| compound | case | theory | remark | result |
|---|---|---|---|---|
| gas-phase reaction SiPhCl3 → SiCl3 + Ph | - | ωB97M-V//PBE0-D3(BJ) | not checked against measurements | BDE at 298 K 434.5 kJ mol⁻¹; ΔG (298 K, 1 bar) 381 kJ mol⁻¹; ΔG (500 K, 1 bar) 343 kJ mol⁻¹; ΔG (700 K, 1 bar) 305 kJ mol⁻¹ |
| gas-phase reaction Ti(OMe)4(NMe3) → Ti(OMe)4 + NMe3 | - | r2SCAN-D4//PBE0-D3(BJ) | not checked against measurements | BDE at 298 K 59.7 kJ mol⁻¹ |
| the gas-phase reaction Mo(iPr)F5 → MoF5 + iPr | - | ωB97M-V//PBE0-D3(BJ) | - | BDE at 298 K 99.4 kJ mol⁻¹; ΔG (298 K, 1 bar) 38 kJ mol⁻¹; ΔG (500 K, 1 bar) -3 kJ mol⁻¹; ΔG (700 K, 1 bar) -43 kJ mol⁻¹ |
| gas-phase reaction GeF2Cl2 → GeF2Cl + Cl | - | CCSD(T)//PBE0-D3(BJ) | - | BDE at 298 K 388.4 kJ mol⁻¹ |
| gas-phase reaction GeMe3(OH) → GeMe3 + OH | - | PBE0-D3(BJ) | not checked against measurements | BDE at 298 K 430.4 kJ mol⁻¹; entropy change of the reaction at 298 K and 1 bar 146 J/(mol K) |
| gas-phase reaction GeCl3(OSiMe3) → GeCl3 + OSiMe3 | - | PBE0-D3(BJ) | not checked against measurements | BDE at 298 K 410.9 kJ mol⁻¹; entropy change of the reaction at 298 K and 1 bar 188 J/(mol K) |
| the gas-phase reaction AlMe(OMe)2 → AlMe(OMe) + OMe | - | PBE0-D3(BJ) | not checked against measurements | BDE at 298 K 448.5 kJ mol⁻¹; entropy change of the reaction at 298 K and 1 bar 163 J/(mol K) |
| gas-phase reaction Ti(NMe2)3(SMe) → Ti(NMe2)3 + SMe | - | ωB97M(2)//PBE0-D3(BJ) | not checked against measurements | BDE at 298 K 341.6 kJ mol⁻¹ |
| the gas-phase reaction NbF4(OtBu) → NbF4 + OtBu | - | PBE0-D3(BJ) | not checked against measurements | BDE at 298 K 383.6 kJ mol⁻¹; entropy change of the reaction at 298 K and 1 bar 178 J/(mol K) |
| gas-phase reaction YCl3(PH3) → YCl3 + PH3 | - | ωB97M-V//PBE0-D3(BJ) | not checked against measurements | BDE at 298 K 78.9 kJ mol⁻¹; ΔG (298 K, 1 bar) 41 kJ mol⁻¹; ΔG (500 K, 1 bar) 12 kJ mol⁻¹; ΔG (700 K, 1 bar) -15 kJ mol⁻¹ |
| the gas-phase reaction Ge(OAc)2 → Ge(OAc) + OAc | - | ωB97M-V//PBE0-D3(BJ) | not checked against measurements | BDE at 298 K 412.4 kJ mol⁻¹; ΔG (298 K, 1 bar) 356 kJ mol⁻¹; ΔG (500 K, 1 bar) 317 kJ mol⁻¹; ΔG (700 K, 1 bar) 278 kJ mol⁻¹ |
| gas-phase reaction Sc(SiMe3)3 → Sc(SiMe3)2 + SiMe3 | - | CCSD(T)//PBE0-D3(BJ) | not checked against measurements; a large T1 diagnostic | BDE at 298 K 218.5 kJ mol⁻¹ |
| gas-phase reaction Cu(acac)(N2) → Cu(acac) + N2 | acac: acetylacetonato | r2SCAN-D4//PBE0-D3(BJ) | this method missed its lab check | BDE at 298 K 116.7 kJ mol⁻¹ |
| gas-phase reaction Hf(NMe2)4(NCMe) → Hf(NMe2)4 + MeCN | NCMe: acetonitrile | CCSD(T)//PBE0-D3(BJ) | not checked against measurements | BDE at 298 K 28.6 kJ mol⁻¹ |
| the gas-phase reaction ZrCp2(OMe)2 → ZrCp2(OMe) + OMe | - | ωB97M-V//PBE0-D3(BJ) | not checked against measurements | BDE at 298 K 386.3 kJ mol⁻¹; ΔG (298 K, 1 bar) 335 kJ mol⁻¹; ΔG (500 K, 1 bar) 299 kJ mol⁻¹; ΔG (700 K, 1 bar) 263 kJ mol⁻¹ |
| gas-phase reaction CoI → Co + I | - | PBE0-D3(BJ) | spin-orbit coupling is treated only roughly | BDE at 298 K 248.7 kJ mol⁻¹; entropy change of the reaction at 298 K and 1 bar 98 J/(mol K) |